Calculated properties

According to DFT-r2SCAN, HfVCSi [R3m] has a net spin moment of 0.21 μB/atom. According to DFT-PBEsol, CrNbCN [C2/m] has a net spin moment of 0.12 μB/atom. According to N12-SX, NiLi₃O₂ [No. 136] has a net spin moment of 0.17 μB/atom. At the BEEF-vdW level, RhSrBr₆ [No. 166] shows a net spin moment of 0.12 μB/atom. According to DFT-r2SCAN, Al₃Fe₅ [No. 229] has a net spin moment of 1.51 μB/atom. According to optB86b-vdW+SOC, Al₁₀WTi [No. 149] has a net spin moment of 0.05 μB/atom. According to DFT-PBEsol, HgMnF₂ [No. 12] (biaxial ε_∥ = +1%, (001) plane) has a net spin moment of 0.00 μB/atom. According to DFT-r2SCAN, VBPO [No. 129] has a net spin moment of 0.64 μB/atom.